DFT results

crystal & space group & system & functional & result \\
\hline
YAl$_3$N$_4$ & C2/m & with the lattice vectors of YSc$_3$N$_4$ & DFT (PBE) & calculated bandgap energy 1.3 eV \\
elemental silicon & Pm-3m & +1% isotropic strain within the (111) plane & PET-OMAD-S (machine-learned potential) & total energy per atom referenced to zero strain 0.801 meV atom⁻¹; mean biaxial stress (tension positive) 0.876 GPa \\